Calculated properties

compound	space group	functional	result
CrNb3(PO4)6	R3	r2SCAN+U shifted to the HSE06 gap	long-wavelength refractive index 1.79; optical dielectric constant 3.19; real part of the complex refractive index at 589 nm 1.83; birefringence in the long-wavelength limit 0.014; double refraction for 589 nm light 0.016; ν_d 25
Tl6Si2O7	P-3	r2SCAN shifted to the HSE06 gap	long-wavelength refractive index 2.12; optical dielectric constant 4.51; real part of the complex refractive index at 589 nm 2.26; birefringence in the long-wavelength limit 0.005; double refraction for 589 nm light 0.010; absorption threshold for vertical transitions at α = 1 μm⁻¹ 3.00 eV
BiNiIrO6	P4_2nm	r2SCAN+U shifted to the HSE06 gap	long-wavelength refractive index 3.10; optical dielectric constant 9.62; real part of the complex refractive index at 589 nm 3.94; birefringence in the long-wavelength limit 0.565; double refraction for 589 nm light 0.054; absorption threshold for vertical transitions at α = 1 μm⁻¹ 1.55 eV
LaCoS3	Pnma	r2SCAN shifted to the HSE06 gap	long-wavelength refractive index 3.56; optical dielectric constant 12.7; real part of the complex refractive index at 589 nm 3.54; birefringence in the long-wavelength limit 0.561; double refraction for 589 nm light 0.112; absorption threshold for vertical transitions at α = 1 μm⁻¹ 1.16 eV
AlTa4Te6Se2	Imm2	r2SCAN+rVV10 shifted to the HSE06 gap	long-wavelength refractive index 3.67; optical dielectric constant 13.5; real part of the complex refractive index at 589 nm 3.21; birefringence in the long-wavelength limit 0.125; double refraction for 589 nm light 0.712; absorption threshold for vertical transitions at α = 1 μm⁻¹ 1.05 eV
LiUGeO5	C2/c	r2SCAN+U shifted to the HSE06 gap	long-wavelength refractive index 1.87; optical dielectric constant 3.50; real part of the complex refractive index at 589 nm 1.91; birefringence in the long-wavelength limit 0.073; double refraction for 589 nm light 0.081; ν_d 35
C8H7BrN2	P21/c	r2SCAN+rVV10 shifted to the HSE06 gap	long-wavelength refractive index 1.85; optical dielectric constant 3.43; real part of the complex refractive index at 589 nm 1.92; birefringence in the long-wavelength limit 0.337; double refraction for 589 nm light 0.398; ν_d 16
CsPBr3	P-1	r2SCAN+rVV10 shifted to the HSE06 gap	long-wavelength refractive index 1.99; optical dielectric constant 3.96; real part of the complex refractive index at 589 nm 2.10; birefringence in the long-wavelength limit 0.330; double refraction for 589 nm light 0.446; absorption threshold for vertical transitions at α = 1 μm⁻¹ 2.65 eV
BaSmCuO2(BO3)	P4bm	r2SCAN shifted to the HSE06 gap	long-wavelength refractive index 2.02; optical dielectric constant 4.09; real part of the complex refractive index at 589 nm 2.11; birefringence in the long-wavelength limit 0.262; double refraction for 589 nm light 0.353; ν_d 14
ScSeCl	P4_2/mmc	r2SCAN+rVV10 shifted to the HSE06 gap	long-wavelength refractive index 2.34; optical dielectric constant 5.48; real part of the complex refractive index at 589 nm 2.53; birefringence in the long-wavelength limit 0.273; double refraction for 589 nm light 0.426; absorption threshold for vertical transitions at α = 1 μm⁻¹ 2.93 eV
La2MnZrS6	P2_1/c	r2SCAN shifted to the HSE06 gap	long-wavelength refractive index 2.69; optical dielectric constant 7.21; real part of the complex refractive index at 589 nm 2.95; birefringence in the long-wavelength limit 0.086; double refraction for 589 nm light 0.141; absorption threshold for vertical transitions at α = 1 μm⁻¹ 2.50 eV
Cs3Ce2AcTe6	C2/m	r2SCAN+rVV10 shifted to the HSE06 gap	long-wavelength refractive index 2.20; optical dielectric constant 4.84; real part of the complex refractive index at 589 nm 2.31; birefringence in the long-wavelength limit 0.083; double refraction for 589 nm light 0.110; absorption threshold for vertical transitions at α = 1 μm⁻¹ 3.62 eV
K5Te3	I4/m	r2SCAN+rVV10 shifted to the HSE06 gap	long-wavelength refractive index 2.10; optical dielectric constant 4.43; real part of the complex refractive index at 589 nm 2.27; birefringence in the long-wavelength limit 0.301; double refraction for 589 nm light 0.493; absorption threshold for vertical transitions at α = 1 μm⁻¹ 2.83 eV
InGaF4	C2/c	r2SCAN shifted to the HSE06 gap	long-wavelength refractive index 1.76; optical dielectric constant 3.09; real part of the complex refractive index at 589 nm 1.82; birefringence in the long-wavelength limit 0.106; double refraction for 589 nm light 0.145; ν_d 16
Rb2CeNpO6	Fm-3m	r2SCAN shifted to the HSE06 gap	long-wavelength refractive index 2.10; optical dielectric constant 4.40; real part of the complex refractive index at 589 nm 2.17; ν_d 20; absorption threshold for vertical transitions at α = 1 μm⁻¹ 4.21 eV; calculated optical absorption onset relative to E_g 0.72 eV
Sr2InGaTe5	Cmc2_1	r2SCAN+rVV10 shifted to the HSE06 gap	long-wavelength refractive index 2.99; optical dielectric constant 8.91; real part of the complex refractive index at 589 nm 3.33; birefringence in the long-wavelength limit 0.267; double refraction for 589 nm light 0.304; absorption threshold for vertical transitions at α = 1 μm⁻¹ 1.30 eV
Li2TbSbS4	P2/m	r2SCAN shifted to the HSE06 gap	long-wavelength refractive index 2.79; optical dielectric constant 7.81; real part of the complex refractive index at 589 nm 3.11; birefringence in the long-wavelength limit 0.189; double refraction for 589 nm light 0.289; absorption threshold for vertical transitions at α = 1 μm⁻¹ 2.50 eV
NaZr2VF11	C2/m	r2SCAN+U shifted to the HSE06 gap	long-wavelength refractive index 1.52; optical dielectric constant 2.31; real part of the complex refractive index at 589 nm 1.55; birefringence in the long-wavelength limit 0.068; double refraction for 589 nm light 0.097; ν_d 18
Cs3NdCr3O12	C2/c	r2SCAN shifted to the HSE06 gap	long-wavelength refractive index 1.88; optical dielectric constant 3.53; real part of the complex refractive index at 589 nm 1.94; birefringence in the long-wavelength limit 0.043; double refraction for 589 nm light 0.049; ν_d 21
C16H23NO8	P1	r2SCAN+rVV10 shifted to the HSE06 gap	long-wavelength refractive index 1.62; optical dielectric constant 2.62; real part of the complex refractive index at 589 nm 1.64; birefringence in the long-wavelength limit 0.153; double refraction for 589 nm light 0.171; ν_d 41
Na2ReF6	P4_2/mnm	r2SCAN shifted to the HSE06 gap	long-wavelength refractive index 1.47; optical dielectric constant 2.15; real part of the complex refractive index at 589 nm 1.48; birefringence in the long-wavelength limit 0.022; double refraction for 589 nm light 0.023; ν_d 69
UI2Cl	Cmcm	r2SCAN+rVV10 shifted to the HSE06 gap	long-wavelength refractive index 2.22; optical dielectric constant 4.92; real part of the complex refractive index at 589 nm 1.91; birefringence in the long-wavelength limit 0.331; double refraction for 589 nm light 0.866; absorption threshold for vertical transitions at α = 1 μm⁻¹ 1.77 eV
Na4InIr3S8	R-3m	r2SCAN shifted to the HSE06 gap	long-wavelength refractive index 2.67; optical dielectric constant 7.11; real part of the complex refractive index at 589 nm 2.90; birefringence in the long-wavelength limit 0.390; double refraction for 589 nm light 0.482; absorption threshold for vertical transitions at α = 1 μm⁻¹ 2.47 eV
Ba2InOsO6	Fm-3m	r2SCAN shifted to the HSE06 gap	long-wavelength refractive index 2.19; optical dielectric constant 4.82; real part of the complex refractive index at 589 nm 2.30; absorption threshold for vertical transitions at α = 1 μm⁻¹ 2.89 eV; calculated optical absorption onset relative to E_g 0.48 eV; absorption threshold for vertical transitions at α = 10 μm⁻¹ 3.00 eV